Calculated properties

InGaS2 (R3m) was studied in r²SCAN+rVV10, where its CBM effective mass equals 0.18 m_e.

An isolated sheet of trigonal Se₈Sn₃Zr (P-3m1, No. 164) (thickness 1 layer) was studied in r²SCAN+D3(BJ), where its reciprocal of the direction-averaged inverse hole effective mass equals 0.407 m_e.

monoclinic Ga₃N₈Nb₃ (Pm, No. 6) was studied in GGA-PBE, where its cell parameter a equals 8.175 Å, its b equals 3.344 Å, its c-axis length equals 8.232 Å, its density equals 4.979 g/cm³, its average nearest-neighbour interatomic distance equals 1.936 Å and its β (conventional cell) equals 117.2 deg.

Within GGA-PBE, a (10-10) slab of greenockite (CdS) (14.5 Å thin film) is found to have an average nearest-neighbour interatomic distance of 2.518 Å, a slab thickness between the outermost nuclei of 12.49 Å and a shortest interatomic distance of 2.431 Å.

Within vdW-DF, a neutral S vacancy (site 2 of 4) in SnSSe (P3m1) (36-atom cell, from the pure elements) (remark: doubtful: it includes the strain energy of another functional's geometry) is found to have a defect formation energy of 1.04 eV.

The (001) surface of MoSi2-type Hf2Cu (I4/mmm) (16.8 Å film) was studied in GGA-PBE, where its N(E) within ~0.2 eV of EF equals 1.413 states/eV per atom.

Within vdW-DF-cx, trigonal Se₂V (P-3m1, No. 164) (remark: not the ground state) is found to have a total magnetic moment per atom of 0.16 Bohr magnetons per atom.

A neutral v(Co) center in trigonal Al₂Co (P-3m1, No. 164) (supercell of 27 atoms, under aluminum-rich conditions) was studied in MACE-MPA-0 (machine-learned potential), where its defect formation energy equals 0.58 eV.

The (110) surface of L10 NiFe (P4/mmm) (3.5 Å film) was studied in GGA-PBEsol, where its average nearest-neighbour interatomic distance equals 2.389 Å, its slab thickness between the outermost nuclei equals 1.680 Å and its shortest interatomic distance equals 2.368 Å.

Within GGA-PBE, a (110) surface slab of AlFe₃ (~8 Å thick, outermost Fe replaced by Li) is found to have a total magnetic moment per atom of 0.79 Bohr magnetons per atom.

Within GGA-PBEsol, a neutral Al vacancy (site 2 of 2) in defect chalcopyrite CdAl2S4 (I-4) (35-atom cell) is found to have a computed max. energy gap near EF of 2.283 eV and a computed occupied-unoccupied gap of 0.139 eV. Experimentally, undoped CdAl2S4 (tetragonal, I-4) has a band gap of 4.2 eV (approximate).

Within SevenNet-l3i5 (machine-learned potential), monoclinic AlAs₂Ga₄P₂Sb (Cm, No. 8) is found to have a volume of 23.5 A^3/atom.